Computed values

4H-SiC in P63mc, Al on Si's site next to Al on Si's site, 4H polytype, charge 0, spin 1, on the quasi-cubic site of Si and the quasi-cubic site of Si, about Cs symmetry, nucleus: C with 2 Si at 1.83 to 1.84 Å and 2 Al at 1.98 to 1.99 Å, with the most spin | r2SCAN on HSE06 geometries (remark: the ground state is unsure; probably depends on the cell's size) | net spin on the atom (in its Voronoi cell): 0.282 electrons
monoclinic gallium oxide, N-Ge pair (N_O–Ge_Ga), charge +1, spin 1/2, on the Ga site with 4 O at a mean 1.84 Å and the O site with 3 Ga at a mean 1.87 Å, about C1 symmetry, nucleus: Ga with 4 O at 1.83 to 1.86 Å, 3.42 Å from the atom with the most spin | r2SCAN on HSE06 geometries | net spin on the atom (in its Voronoi cell): -0.001 electrons
monoclinic hafnium oxide, vacancy-W pair (V_O–W_Hf), charge +1, spin 1/2, on the O site with 4 Hf at a mean 2.20 Å, about C1 symmetry, nucleus: Hf with 6 O at 2.03 to 2.25 Å, 3.38 Å from the atom with the most spin | DD-PBE0 on HSE06 geometries | net spin on the atom (in its Voronoi cell): -0.016 electrons
zinc-blende InP in F-43m, In on P's site, charge +3, spin 1/2, about Cs symmetry, nucleus: P with 4 In at 2.49 to 2.57 Å, 4.51 Å from the atom with the most spin, mean of 2 alike | hybrid DFT (HSE06) (remark: this charge is never the stable one) | net spin on the atom (in its Voronoi cell): 0.046 electrons | net s spin on the atom (in its PAW sphere): 0.002 electrons | net p spin on the atom (in its PAW sphere): 0.024 electrons | net d spin on the atom (in its PAW sphere): 0.001 electrons
germanium, substitutional Cu (Cu_Ge), at the measured lattice, charge 0, spin 1/2, about Cs symmetry, nucleus: Ge with 4 Ge at 2.45 to 2.46 Å, 6.17 Å from the atom with the most spin, mean of 2 alike | hybrid DFT (HSE06) (remark: probably depends on the cell's size; sensitive to the k-mesh) | net spin on the atom (in its Voronoi cell): 0.031 electrons | net s spin on the atom (in its PAW sphere): 0.001 electrons | net p spin on the atom (in its PAW sphere): 0.018 electrons | net d spin on the atom (in its PAW sphere): 0.001 electrons
gallium arsenide, vacancy-Zn pair (V_As–Zn_Ga), charge -1, spin 1/2, about Cs symmetry, nucleus: Ga with 3 As at 2.51 to 2.64 Å and 1 Ga at 2.88 Å, 3.55 Å from the atom with the most spin, mean of 2 alike | hybrid DFT (HSE06) (remark: this charge is never the stable one) | net spin on the atom (in its Voronoi cell): 0.045 electrons | net s spin on the atom (in its PAW sphere): 0.015 electrons | net p spin on the atom (in its PAW sphere): 0.009 electrons | net d spin on the atom (in its PAW sphere): 0.007 electrons
β-Si3N4 in P63/m, Re on Si's site, charge +2, spin 1/2, about Cs symmetry, nucleus: Si with 4 N at 1.71 to 1.79 Å, 3.17 Å from the atom with the most spin | r2SCAN on HSE06 geometries | net spin on the atom (in its Voronoi cell): 0.007 electrons
gallium nitride, substitutional Ag impurity at the Ga site (Ag_Ga), charge 0, spin 1, about Cs symmetry, nucleus: Ag with 4 N at 2.13 to 2.18 Å, part of the defect, 2.18 Å from the atom with the most spin | r2SCAN on HSE06 geometries | net spin on the atom (in its Voronoi cell): 0.453 electrons
monoclinic zirconia in P2₁/c, substitutional vanadium impurity at the Zr site, charge -1, spin 1, about C1 symmetry, nucleus: Zr with 7 O at 2.08 to 2.27 Å, 3.42 Å from the atom with the most spin | hybrid DFT (HSE06) | net spin on the atom (in its Voronoi cell): 0.002 electrons | net s spin on the atom (in its PAW sphere): 0.001 electrons | net d spin on the atom (in its PAW sphere): 0.001 electrons
diamond (carbon), C-Ge pair (Cᵢ–Ge_C), charge -1, spin 1/2, about Cs symmetry, nucleus: C with 4 C at 1.44 to 1.60 Å, 2.26 Å from the atom with the most spin, mean of 2 alike | r2SCAN on HSE06 geometries | net spin on the atom (in its Voronoi cell): 0.029 electrons
HfZrO4 in Pc, La on Hf's site next to Ta on Hf's site, polar orthorhombic phase, Hf and Zr in alternate (001) planes, charge +1, spin 1/2, about C1 symmetry, nucleus: La with 8 O at 2.29 to 2.96 Å, part of the defect, 2.32 Å from the atom with the most spin | DD-PBE0 on HSE06 geometries (remark: a lower, rearranged state exists) | net spin on the atom (in its Voronoi cell): 0.031 electrons
aluminum nitride, vacancy-Hf pair (V_N–Hf_Al), charge 0, spin 1, about Cs symmetry, nucleus: Hf with 4 N at 2.07 to 2.90 Å, part of the defect and with the most spin | r2SCAN on HSE06 geometries | net spin on the atom (in its Voronoi cell): 0.675 electrons
C-type yttrium oxide, Si-Ca pair (Si_Y–Ca_Y), charge -1, spin 1/2, on the Y site with 6 O at a mean 2.28 Å and the Y site with 6 O at a mean 2.28 Å, about C1 symmetry, nucleus: Y with 6 O at 2.22 to 2.68 Å, 3.89 Å from the atom with the most spin | r2SCAN on HSE06 geometries (remark: this charge is never the stable one) | net spin on the atom (in its Voronoi cell): 0.205 electrons
zircon-type ZrSiO₄, Y-P pair (Y_Zr–P_Si), charge +1, spin 1/2, about Cs symmetry, nucleus: Y with 8 O at 2.20 to 2.50 Å, part of the defect, 2.5 Å from the atom with the most spin | hybrid DFT (HSE06) | net spin on the atom (in its Voronoi cell): -0.005 electrons | net s spin on the atom (in its PAW sphere): -0.001 electrons | net p spin on the atom (in its PAW sphere): -0.002 electrons | net d spin on the atom (in its PAW sphere): -0.006 electrons
hafnon (hafnium silicate), substitutional Cu impurity at the Hf site (Cu_Hf), charge +1, spin 2, about C1 symmetry, nucleus: Hf with 8 O at 2.07 to 2.28 Å, 3.88 Å from the atom with the most spin | PBEsol on HSE06 geometries (remark: a lower, rearranged state exists) | net spin on the atom (in its Voronoi cell): -0.007 electrons
silicon, N-S pair (Nᵢ–S_Si), charge 0, spin 1/2, about Cs symmetry, nucleus: Si with 4 Si at 2.36 to 2.37 Å, 3.8 Å from the atom with the most spin, mean of 2 alike | hybrid DFT (HSE06) (remark: the cell is far too small for this state) | net spin on the atom (in its Voronoi cell): 0.015 electrons | net s spin on the atom (in its PAW sphere): 0.002 electrons | net p spin on the atom (in its PAW sphere): 0.002 electrons | net d spin on the atom (in its PAW sphere): 0.001 electrons
gallium phosphide, substitutional Hf impurity at the Ga site (Hf_Ga), charge -1, spin 1, about C3v symmetry, nucleus: Ga with 4 P at 2.34 to 2.37 Å, 3.89 Å from the atom with the most spin, mean of 6 alike | r2SCAN on HSE06 geometries | net spin on the atom (in its Voronoi cell): 0.031 electrons
zinc-blende Si₀.₅Ge₀.₅, substitutional Ag impurity at the Si site (Ag_Si), an ordered alloy, charge +1, spin 1, about Cs symmetry, nucleus: Ge with 3 Si at 2.37 to 2.40 Å and 1 Ag at 2.53 Å, 4.16 Å from the atom with the most spin, mean of 2 alike | hybrid DFT (HSE06) | net spin on the atom (in its Voronoi cell): 0.255 electrons | net s spin on the atom (in its PAW sphere): 0.013 electrons | net p spin on the atom (in its PAW sphere): 0.137 electrons | net d spin on the atom (in its PAW sphere): 0.003 electrons
tetragonal rutile tin dioxide, substitutional Sc impurity at the Sn site (Sc_Sn), charge +1, spin 1, about C2v symmetry, nucleus: Sn with 6 O at 2.06 to 2.08 Å, 3.61 Å from the atom with the most spin, mean of 4 alike | hybrid DFT (HSE06) | net spin on the atom (in its Voronoi cell): -0.001 electrons | net s spin on the atom (in its PAW sphere): -0.001 electrons
hexagonal La2O3 in P-3m1, F on O's site next to Hf on La's site, charge -1, spin 1/2, on the O site with 6 La at a mean 2.73 Å, about C1 symmetry, nucleus: La with 7 O at 2.32 to 2.73 Å, 3.85 Å from the atom with the most spin | hybrid DFT (HSE06) (remark: the cell is far too small for this state) | net spin on the atom (in its Voronoi cell): 0.004 electrons | net d spin on the atom (in its PAW sphere): 0.002 electrons | net f spin on the atom (in its PAW sphere): 0.002 electrons